First-principles data

With rev-vdW-DF2//r²SCAN+rVV10, we obtain for the reaction AlHMe2 → AlC2H6* + H* (AlHMe2 = hydridodimethylaluminium) on amorphous SiO2 surface bearing 4.1 OH groups per nm² (1.45 nm² cell) (remark: r2SCAN+rVV10 missed its lab check on barriers; one patch of a glass that a learned potential made; the slab has a lower form) an activation barrier (from the adsorbed state) of 1.16 eV and a transition-state energy (relative to the separated reactants) of -0.04 eV.

With rev-vdW-DF2//r²SCAN+rVV10, we obtain for the reaction ZrCp(NMe2)3 → Zr(NMe2)3* + C5H5* (ZrCp(NMe2)3 = (cyclopentadienyl)tris(dimethylamido)zirconium) on bare TiN(100) (1.16 nm² cell) (remark: r2SCAN+rVV10 missed its lab check on barriers; crowded by its periodic images; from a constrained structure, not a true saddle) an activation barrier (from the adsorbed state) of 1.10 eV.

With r²SCAN+rVV10, we obtain for the reaction MoOCl4 → MoOCl3* + Cl* (opening one of the surface's Si-Si bonds) on Si(110) covered by a monolayer of hydrogen (one atom bound to each uppermost Si) (1.25 nm² cell) (remark: this method missed its lab check on barriers; a higher saddle may lie on the way; a spin crossing wasn't calculated; an approximate top, which may be no true saddle; an electron probably moves on adsorption; its electronic state is in doubt) an activation barrier (from the adsorbed state) of 1.68 eV.

With HSE06-D3(BJ)//r²SCAN+rVV10, we obtain for the reaction MoO2Cl2 → MoO2Cl* + Cl* (opening one of the surface's Si-Ge bonds) on H-covered Si0.5Ge0.5(100)-(2×1) in which both atoms of every dimer carry one H each (1.22 nm² cell) (remark: r2SCAN+rVV10 missed its lab check on barriers; one random arrangement of the alloy) an activation barrier (from the adsorbed state) of 1.60 eV and a transition-state energy (relative to the separated reactants) of 0.93 eV.

Calculations on the reaction Ru(EtCp)(dmpd) → C14H19Ru* + H* (by C-H scission; Ru(EtCp)(dmpd) = (2,4-dimethylpentadienyl)(ethylcyclopentadienyl)ruthenium) on bare Co(0001) (0.84 nm² cell) with r²SCAN+rVV10 (remark: this method missed its lab check on barriers; a lower, reacted state exists; crowded by its periodic images; the saddle may be that of another motion) yield an activation barrier (from the adsorbed state) of 0.57 eV.

With optB88-vdW//r²SCAN+rVV10, we obtain for the reaction F* + Hf(NEtMe)4 → NEtMe* + HfF(NEtMe)3 (Hf(NEtMe)4 = tetrakis(ethylmethylamido)hafnium) on a-Al2O3 surface covered with fluorine at 7.2 atoms/nm² (2.22 nm² cell) (remark: r2SCAN+rVV10 missed its lab check on barriers; a lower path may exist; includes a rearrangement of the surface; one patch of a glass that a learned potential made; the saddle may be that of another motion; the slab has a lower form) an activation barrier (from the adsorbed state) of 2.64 eV.

Calculations on the reaction C11H19O2* + H2 → Hthd + H* at a full inhibitor layer of 2,2,6,6-tetramethyl-3,5-heptanedione (enol) (bound by Hthd → C11H19O2* + ½ H2; 1.9 per nm²) on clean Ru(0001) (1.57 nm² cell) with optB88-vdW//r²SCAN+rVV10 (remark: r2SCAN+rVV10 missed its lab check on layers' densities and losses; a barrierless path may exist) yield an activation barrier (from the adsorbed state) of 0.70 eV, a transition-state energy (relative to the separated reactants) of 0.29 eV and a largest barrier from a minimum on the path itself of 0.75 eV.

Calculations on the reaction C4H9S* → C4H8 + S* + H* at a full inhibitor layer of butanethiol (bound by BuSH + NH2* → C4H9S* + NH3; 3.8 per nm²) on aminated (001) surface of monoclinic HfO2 with bridging NH2 and OH densities of 3.8 and 3.8 nm⁻², respectively (1.06 nm² cell) with r²SCAN+rVV10 (remark: this method missed its lab check on layers' densities and losses; a higher saddle may lie on the way; other bonds change too; the slab has a lower form) yield an activation barrier of 3.03 eV.

Calculations on the reaction Ru(cymene)(chd) → Ru(cymene)* + chd (Ru(cymene)(chd) = (1,3-cyclohexadiene)(p-cymene)ruthenium) on amorphous Ta2O5 surface bearing 4.7 OH groups per nm² (1.27 nm² cell) with HSE06-D3(BJ)//r²SCAN+rVV10 (remark: r2SCAN+rVV10 missed its lab check on barriers; a lower path may exist; its electronic state is in doubt; one patch of a glass that a learned potential made; the slab has a lower form) yield an activation barrier (from the adsorbed state) of 2.83 eV and a transition-state energy (relative to the separated reactants) of 1.11 eV.

Calculations on the reaction Ru(PhEt)* + H2 → RuH(PhEt·H)* on amorphous Si3N4 with 4.3 NH2 and 4.3 NH per nm², carrying the product of Ru(PhEt)(Et-chd) → Ru(PhEt)* + Et-chd (1.16 nm² cell) with rev-vdW-DF2//r²SCAN+rVV10 (remark: not checked against measurements; a lower path may exist; a spin crossing wasn't calculated; includes a rearrangement of the surface; its edge-sharing tetrahedra may be unusually reactive; its electronic state is in doubt; one patch of a glass that a learned potential made; the precursor's own reaction is doubtful; the reference surface relaxed to a lower form; the slab has a lower form; the surface rearranged as it relaxed) yield an activation barrier (from the adsorbed state) of 0.37 eV.

With ωB97M-V//r²SCAN+rVV10, we obtain for the reaction Ru(acac)(CO)2* + H2 → RuH(CO)2* + Hacac on amorphous WO3 with 4.1 OH per nm² (a model of tungsten's native oxide), carrying the product of O-H* + Ru(acac)2(CO)2 → O-Ru(acac)(CO)2* + Hacac (1.46 nm² cell) (remark: not checked against measurements; a lower path may exist; one patch of a glass that a learned potential made; the precursor's own reaction is doubtful) an activation barrier (from the adsorbed state) of 1.42 eV and a transition-state energy (relative to the separated reactants) of 1.31 eV.

With rev-vdW-DF2//r²SCAN+rVV10, we obtain for the reaction Ru(EtCp)2 → C14H17Ru* + H* (by C-H scission; Ru(EtCp)2 = bis(ethylcyclopentadienyl)ruthenium) on native-oxide model for ruthenium consisting of a disordered RuO2 layer on Ru(0001) with 3.8 OH per square nanometre (1.57 nm² cell) (remark: r2SCAN+rVV10 missed its lab check on barriers; an approximate top, which may be no true saddle; its electronic state is in doubt; one patch of a glass that a learned potential made) an activation barrier (from the adsorbed state) of 0.84 eV and a transition-state energy (relative to the separated reactants) of -0.19 eV.

Calculations on the reaction [C5H4N]* + MoO2Cl2 → Cl* + [C5H4N]MoO2Cl* at a full inhibitor layer of pyridine (bound by pyridine → C5H4N* + ½ H2; 4.6 per nm²) on clean Mo(110) (1.54 nm² cell) with optB88-vdW//r²SCAN+rVV10 (remark: not checked against measurements; from a constrained structure, not a true saddle; the adsorbed precursor is ionized, so this holds only at about one per cell) yield an activation barrier (from the adsorbed state) of 1.63 eV.

Calculations on the reaction Ru(tmm)(CO)3 → C7H5O3Ru* + H* (by C-H scission; Ru(tmm)(CO)3 = tricarbonyl(trimethylenemethane)ruthenium) on clean Cu(110) (1.08 nm² cell) with optB88-vdW//r²SCAN+rVV10 (remark: r2SCAN+rVV10 missed its lab check on barriers; a higher saddle may lie on the way; the adsorbed molecule has a nearly broken bond) yield an activation barrier (from the adsorbed state) of 1.16 eV.